Compound  Space group  Case  Theory  Remark  Result  observed
Hf3TiC4  C2/m  neutral Hf vacancy (site 2 of 2), 32-atom cell, from the pure elements  PET-OMat-S (machine-learned potential)  -  formation enthalpy 8.78 eV  -
(111) diamond-cubic germanium surface  Fd3̄m, #227  6.7 Å film, hydrogen-capped  PBE  -  calculated lowest direct band-gap energy E_dir 0.564 eV  -
cubic gallium nitride  -  -  HSE06@PBE  -  calculated E_g 2.76 eV  band gap = 3.27 eV (zincblende, direct)
(112̄0) TiTaC₂ surface  R3̄m, #166  7.7 Å film  PBE  -  work function Φ 4.01 eV  -
(101̄0) B4 zinc oxide surface  -  8.5 Å film  r2SCAN  -  E_surf 1.10 J/m2  -
(001) Zr₃CN₂ surface  Immm, #71  4.9 Å film  PBE  -  work function Φ 2.68 eV  -
(112̄0) LuGaO₃ surface  R3c, #161  8.1 Å film  r2SCAN+D3(BJ)  doubtful: it includes the strain energy of another functional's geometry  E_surf 1.58 J/m2  -
AuCo₃Sn₄  P2/m, #10  -  PBEsol  -  atomic volume 17.7 Å3/atom  -
(101) ditungsten boride surface  I4/mcm, #140  7.2 Å film  r2SCAN  -  E_surf 3.50 J/m2  -
(0001) alpha-quartz germanium dioxide surface  -  5.8 Å film  HSEsol  -  calculated lowest direct band-gap energy E_dir 3.452 eV  bulk GeO2 (hexagonal, quartz type, P3121): band gap = 6.6 eV
(112̄0) HfTaNb₂N₄ surface  P3m1, #156  4.5 Å film  PBE  -  near-Fermi-level density of states (DOS, window half-width ≈ 0.2 eV) 0.714 states/eV per atom  -
ZrTiPt2Si2  Pmn21  -  PET-OMat-S (machine-learned potential)  -  minimum optical phonon frequency ω_min at the Γ point (imaginary modes negative) 79.69 cm^-1  -
MoSeTe  R3m, #160  nanosheet, 2 layers  r2SCAN+D3(BJ)  -  mean NN distance 2.598 Å; distance between the outermost atomic planes 10.22 Å; avg. interlayer spacing 6.768 Å  -
AuCu3-type ScIn₃  -  neutral antisite indium on the scandium sublattice, 32-atom cell, Sc-rich  PET-MAD-S 1.6 (machine-learned potential)  -  formation enthalpy 2.79 eV  -
FeCo4  I4/mmm  -  SevenNet-0 (machine-learned potential)  -  E_f 0.02 eV atom⁻¹  -
GaAlN2  P3m1  neutral Al-on-Ga antisite (site 2 of 3), 48-atom cell  HSE06@PBE  -  calculated widest DOS gap near the Fermi level E_F 3.808 eV; calculated ε(lowest unoccupied) − ε(highest occupied) 3.808 eV  -